DFT results

Task: estimate the r2SCAN+rVV10//rev-vdW-DF2 result for RuO3(a) → RuO2(a) + O(a) on the Ru(0001) surface with a preadsorbed iodine density of 5.9 atoms/nm² (1.02 nm² cell) (remark: the same calculation in rev-vdW-DF2 missed its lab check on clean surfaces' barriers; the saddle has no imaginary mode on a rigid slab; any barrier to entering the layer is left out).
Answer: energy of the transition state relative to the gas-phase reactant -3.23 eV

Task: estimate the r2SCAN+rVV10 result for the band of the Hf-O stretch of OH bonded to Hf (one mode per cell) at the reacting site before the step (O)2HfCl2* + H2O → (O)2HfCl(OH)* + HCl (earlier: HfCl4 binds at O-H and loses Cl as HCl, then the grafted group loses Cl as HCl to another O-H) on hydroxylated monoclinic HfO2(-111), with 2.3 terminal OH and 2.3 bridging OH per nm² (1.3 nm² cell).
Answer: mean length of the stretching bonds 1.988 Å and Cartesian force constant between the bond's two atoms (along the bond) 15.7 eV/Å²

Q: What does r2SCAN-D4/SMD//B3LYP-D4 give for the aqueous reaction H3PO4 + Ge(OH)3(NH2) → NH3 + P(O)(OH)2(OGe(OH)3) (undissociated molecules at 1 mol/L in pure water, no explicit solvent) (remark: checked against only a few measurements)?
A: The Gibbs energy of reaction at 25 °C is -18.9 kJ/mol.

Q: What does ωB97M-V//ωB97X-D3(BJ) give for the gas-phase dissociation ZnEt(NEt2)⁺ → ZnEt⁺ + NEt2 (remark: not checked against measurements)?
A: The dissociation energy at 0 K is 2.86 eV.

Task: estimate the transition-state theory on PBE0-D3(BJ) result for the gas-phase reaction Te(OtBu)2 + NH3 → Te(NH2)(OtBu) + tBuOH (remark: not checked against measurements; the barrier from the reactants' complex may be much higher).
Answer: log10 of the rate per molecule in s⁻¹ under 100 Pa of the co-reactant (200 °C) -6.7, log10 of the rate per molecule in s⁻¹ under 100 Pa of the co-reactant (300 °C) -5.1 and log10 of the rate per molecule in s⁻¹ under 100 Pa of the co-reactant (400 °C) -4.0

Task: estimate the ωB97M-V//PBE0-D3(BJ) result for gaseous TiBr2.
Answer: ground-state spin multiplicity 3

Task: estimate the scalar-relativistic r2SCAN result for the isolated neutral Tc–W diatomic system (lowest electronic state found, head-on collision, by centre-of-mass energy) (remark: not checked against measurements).
Answer: distance of closest approach (at 300 eV) 0.938 Å, distance of closest approach (at 1000 eV) 0.713 Å and distance of closest approach (at 3000 eV) 0.526 Å

Task: estimate the r2SCAN meta-GGA result for a divacancy (V2) (V_{Si}–V_{Si}) in c-Si (in its lowest form at each charge) (remark: the spin is unsure).
Answer: lowest principal value of the elastic dipole (positive if it expands the crystal) (charge 0) -38.4 eV, middle principal value of the elastic dipole (positive if it expands the crystal) (charge 0) -6.2 eV and highest principal value of the elastic dipole (positive if it expands the crystal) (charge 0) -3.6 eV

Q: What does ωB97M-V//ωB97X-D3(BJ) give for the gas-phase ion-pair formation e⁻ + Mo(Me-amd) → Mo⁺ + Me-amd⁻ + e⁻ (Me-amd: N,N'-dimethylacetamidinato) (remark: not checked against measurements)?
A: The thermochemical threshold energy at 0 K is 7.92 eV.

Q: What does rev-vdW-DF2 give for AlH2I* → AlHI* + H* on Mo(110) (remark: this method missed its lab check; a bond is so stretched that an adsorbate may be little more than its pieces)?
A: The activation barrier from the adsorbed reactant is 0.06 eV.

Q: What does ωB97M-V/C-PCM//B3LYP-D4 give for the aqueous cleavage of the Si-H bond of Si(AsH2)(SiH3)(OH)-H (a cluster model of silicon with arsenic) by F⁻ (3 further explicit waters, etchant at 1 mol/L, associative path) (remark: this method missed its lab check)?
A: The Gibbs energy barrier at 25 °C (largest rise from the reactants or any minimum reached first) is 79.7 kJ/mol and the log10 of the Eyring rate per bond in s⁻¹ (25 °C, 1 mol/L of etchant) is -1.2.

Q: What does r2SCAN meta-GGA give for a periodically ordered alloy containing 1 Sb_As per 8 As lattice sites in gallium arsenide GaAs (space group F-43m) (neutral Ga8As7Sb cell of symmetry F-43m, in shear on (111) along [11-2], other stresses relaxed)?
A: The distance between the Ga-Sb neighbours that the load stretches most (at 0% shear strain) is 2.571 Å, the distance between the Ga-Sb neighbours that the load stretches most (at 1.4% shear strain) is 2.575 Å, the distance between the Ga-Sb neighbours that the load stretches most (at 3.5% shear strain) is 2.578 Å, the distance between the Ga-Sb neighbours that the load stretches most (at 7% shear strain) is 2.586 Å, the distance between the Ga-Sb neighbours that the load stretches most (at 10.5% shear strain) is 2.593 Å and the distance between the Ga-Sb neighbours that the load stretches most (at 14% shear strain) is 2.601 Å.

Q: What does r2SCAN with a full core hole give for an O atom (neighbours Zn at 1.97 Å (which has 4 O), In at 2.03 Å (4 O), In at 2.15 Å (6 O)) in amorphous InGaZnO4 with a low mass density of 4.75 g cm⁻³ (defect-free, quenched sample 3, 1 eV broadening, energy scale calibrated to ZnO's measured peak) (remark: not checked against measurements; a learned potential made the glass)?
A: The peak cross-section of the O K-edge absorption (1st of 3 peaks) is 0.83 Mb, the peak cross-section of the O K-edge absorption (2nd of 3 peaks) is 0.79 Mb and the peak cross-section of the O K-edge absorption (3rd of 3 peaks) is 0.37 Mb.

Q: What does r2SCAN+rVV10 give for Mo on free-standing 1L h-BN with an H-passivated single-ring hexavacancy, one H on each of its 6 edge atoms (where it lands, in a periodic sheet of 72 atoms)?
A: The highest filled level relative to the vacuum (on the atom's side) is -4.51 eV and the lowest empty level relative to the vacuum (on the atom's side) is -1.87 eV.

Q: What does r2SCAN with HSE06 band edges give for interstitial Ni in cubic SrTiO3 (in the growth that favours it most, with chemical potentials relative to the elements of 0 eV for Ni) (remark: a lower state may be missing; not checked against measurements)?
A: The formation energy with Fermi level at valence band top (charge +4) is -3.65 eV, the formation energy with Fermi level at valence band top (charge +3) is -3.01 eV, the formation energy with Fermi level at valence band top (charge +2) is -2.12 eV and the formation energy with Fermi level in mid gap is 1.22 eV.

Q: What does HSE06 ΔSCF give for an O atom (bonded to 1 Sn at 2.11 Å and 2 In at 2.15 to 2.22 Å; bonded to the added Sn; 6.7 Å into the amorphous In3GaZn2O8 from the interface) at Sn on In's site with added H (charge +2; 7.1 Å into the amorphous In3GaZn2O8 from the interface) in a stack of all-amorphous Al2O3-on-In3GaZn2O8 stack (remark: atoms' shifts narrowly missed their lab check; one small model of the interface)?
A: The core-level O 1s binding-energy shift (relative to the same atom without the defect) is 1.07 eV.

Q: What does DD-PBE0 on HSE06 geometries give for a Cl–vacancy defect pair (Cl_{O}–V_{Al}) in α-Al2O3 (charge +1, spin 1/2, about C1 symmetry, nucleus: O with 3 Al at 1.78 to 1.87 Å, 4.3 Å from the atom with the most spin) (remark: the ground state is unsure)?
A: The isotropic ¹⁷O hyperfine coupling a is -5.66 MHz, the axial ¹⁷O hyperfine coupling b (A∥ = a + 2b) is -3.13 MHz, the quadrupole coupling eQVzz/h of ¹⁷O is 3.94 MHz and the net spin on the atom (in its Voronoi cell) is 0.017 electrons.

Task: estimate the rev-vdW-DF2 result for Ni(CO)4 on Ni/Si-terminated NiSi(111) (remark: some starts fell apart, so it may be short-lived).
Answer: shortest bond from adsorbate Ni to surface Ni 2.53 Å, shortest bond from adsorbate Ni to surface Si 2.65 Å, shortest bond from adsorbate C to surface Ni 1.91 Å, shortest bond from adsorbate C to surface Si 1.92 Å, shortest bond from adsorbate O to surface Si 1.74 Å and longest Ni-C bond length within the adsorbate 2.15 Å

Q: What does ωB97M-V//ωB97X-D3(BJ) give for electron-impact dissociative attachment of CBr2 gas forming CBr and Br⁻ (remark: not checked against measurements)?
A: The thermochemical threshold energy at 0 K is -0.60 eV.

Q: What does r2SCAN ΔSCF on r2SCAN+rVV10 geometries give for a C atom (in C2H5; bonded to 3 H and C) of reacted ZnEt2 (split into C2H5Zn (on Rh) and C2H5 (on Rh)) on pristine rhodium (111) substrate (coverage 1.01 per nm²) (remark: its lab check passed, but had no case like this; other products may be lower)?
A: The core-level C 1s binding energy (from the Fermi level, calibrated to one measured line) is 284.13 eV.

Task: estimate the a collision-limit estimate on ωB97M(2)//PBE0-D3(BJ) result for the gas-phase reaction Y(NEtMe)3 → Y(NEtMe)2 + NEtMe (remark: not checked against measurements).
Answer: log10 of an upper bound on the high-pressure rate constant in s⁻¹ (200 °C) -17.0, log10 of an upper bound on the high-pressure rate constant in s⁻¹ (300 °C) -10.4 and log10 of an upper bound on the high-pressure rate constant in s⁻¹ (400 °C) -5.8

Task: estimate the r2SCAN-D4//ωB97X-D3(BJ) result for the gas-phase dissociative electron attachment e⁻ + ZrCpF → ZrF + Cp⁻ (remark: not checked against measurements; a ground state's spin is unsure).
Answer: thermochemical threshold energy at 0 K 2.97 eV

Q: What does ωB97X-D3(BJ) give for gaseous Ta(NtBu)(NEtMe)3⁻ (doublet, anion of: (tert-butylimido)tris(ethylmethylamido)tantalum (TBTEMT)) (remark: the ion is at best metastable)?
A: The Hirshfeld charge on the Ta atom is 0.56 e, the Hirshfeld charge on the tert-butylimido ligand is -0.55 e, the least positive Hirshfeld charge on one ethylmethylamido ligand is -0.37 e, the most positive Hirshfeld charge on one ethylmethylamido ligand is -0.29 e, the Hirshfeld spin population on the Ta atom is 0.75 and the Hirshfeld spin population on the tert-butylimido ligand is 0.03.

Q: What does DD-RSH-CAM give for N on O's site in monoclinic ZrO2 (space group P21/c) (on the 4e site with 3 Zr + 1 O neighbours at a mean 2.21 Å) (remark: a charge may not be stable; this method missed its lab check)?
A: The transition level above valence band (+1/0) is 2.60 eV, the transition level below conduction band (+1/0) is 3.69 eV, the transition level above valence band (0/-1) is 2.80 eV and the transition level below conduction band (0/-1) is 3.49 eV.

Task: estimate the harmonic transition-state theory on r2SCAN+rVV10//rev-vdW-DF2 result for the step in which adsorbed Ta(CH3)3Cl2 and adsorbed Al(CH3)2 react to give adsorbed Ta(CH3)3Cl and adsorbed Al(CH3)2Cl on Al-terminated Al3Ta(110) (remark: the same calculation in rev-vdW-DF2 missed its lab check on barriers; an adsorbed state has a lower form, perhaps behind a barrier; only an estimate, as no saddle converged).
Answer: log10 of the forward rate constant in s⁻¹ (200 °C, per site at unit coverages) 9.3, log10 of the forward rate constant in s⁻¹ (300 °C, per site at unit coverages) 9.9 and log10 of the forward rate constant in s⁻¹ (400 °C, per site at unit coverages) 10.3

Task: estimate the DFT (PBEsol) result for polar orthorhombic (Pca21) Hf0.5Zr0.5O2 with Al on 3.12% of the cation sites, Sc on 3.12% of the cation sites and compensating vacancies on 1.56% of the O sites (stress-free, one quasi-random Hf15Zr15AlScO63 cell).
Answer: mean static permittivity (at fixed strain) 24.4, static permittivity along the long axis a (at fixed strain) 20.6, static permittivity along b (at fixed strain) 26.3 and static permittivity along the polar axis c (at fixed strain) 26.4

Task: estimate the PBEsol ΔSCF on r2SCAN+rVV10 geometries result for a surface Ni atom (bonded to 6 Al and 4 Ni, and to Si of the adsorbate; 0.1 Å below the adsorbate-free surface's top heavy atom) beside reacted SiMeCl3 (split into CH3Cl2Si (on Ni) and Cl (on Al and Ni)) on pristine NiAl (110) facet (coverage 1.08 per nm²) (remark: its lab check passed, but had no case like this; other products may be lower).
Answer: core-level Ni 2p3/2 binding energy (from the Fermi level, calibrated to one measured line) 853.45 eV and core-level Ni 2p3/2 binding-energy shift (relative to the substrate's own line) 0.58 eV

Task: estimate the rev-vdW-DF2 result for Ti_P point defect in unsupported 1L black phosphorus (remark: not checked against measurements).
Answer: formation energy when neutral (from hcp Ti and black P) 0.11 eV and formation energy when neutral (with P from the monolayer itself and the rest from the elements) 0.21 eV

Task: estimate the binary-encounter-Bethe (BEB) theory on Hartree-Fock orbitals with an ωB97M-V threshold result for gaseous AlF2(NH2) (name: amidodifluoroaluminium) (remark: not checked against measurements).
Answer: total electron-impact ionization cross section at 12 eV 0.119 Å², total electron-impact ionization cross section at 15 eV 0.418 Å², total electron-impact ionization cross section at 20 eV 1.30 Å², total electron-impact ionization cross section at 30 eV 3.35 Å², total electron-impact ionization cross section at 50 eV 5.42 Å² and total electron-impact ionization cross section at 70 eV 6.18 Å²

Q: What does r2SCAN+rVV10 give for antipolar orthorhombic (Pbca) HfO2 with Al on 6.25% of the cation sites and compensating vacancies on 1.56% of the O sites, with the dopants filling adjacent cation planes in turn, normal to the polar phase's b axis (stress-free, Hf30Al2O63 cell)?
A: The effective coordination number of Al is 5.2, the mean bond length of Al is 1.944 Å, the effective coordination number of Hf is 6.7, the mean bond length of Hf is 2.127 Å, the effective coordination number of O is 3.4 and the mean bond length of O is 2.113 Å.

Task: estimate the HSE06 on r2SCAN geometries result for an O atom (neighbours Zn at 1.95 Å (which has 4 O), Zn at 1.96 Å (4 O), Zn at 2.06 Å (5 O), In at 2.08 Å (3 O); 4.86 Å from the defect) at an O vacancy holding one H (charge 0; as H on metal; the missing O was bonded to 3 Zn; nearest metals Zn at 1.6 Å, Zn at 1.7 Å, Zn at 2.8 Å, Zn at 3.1 Å and In at 3.2 Å) in indium zinc oxide (amorphous, 1 In per 2 Zn) (remark: not checked against measurements; a learned potential made the glass; this form is never the stable one in HSE06).
Answer: isotropic ¹⁷O hyperfine coupling -37.8 MHz, principal ¹⁷O hyperfine value (smallest in size) -23.8 MHz, principal ¹⁷O hyperfine value (middle in size) -24.0 MHz and principal ¹⁷O hyperfine value (largest in size) -65.5 MHz

Q: What does a collision-limit estimate on PBE0-D3(BJ) with Lindemann falloff give for the gas-phase reaction MoHCp(CO)3 → MoCp(CO)3 + H (remark: not checked against measurements)?
A: The log10 of an upper bound on the rate constant in s⁻¹ (300 °C, in 100 Pa of N2) is -8.8.